Computed values

MACE-MPA-0 (machine-learned potential) predicts that Ni3Cu3Sn2 (Pm) has a Hill shear modulus of 48.06 GPa, an isotropic Young's modulus in the Voigt–Reuss–Hill (VRH) scheme of 128.5 GPa, a polycrystalline Poisson's ratio ν (Hill average) of 0.337, a polycrystalline P-wave velocity of 4.597 km/s, an aggregate shear-wave velocity V$_S$ of 2.281 km/s and a Debye temperature from elastic constants of 319.5 K.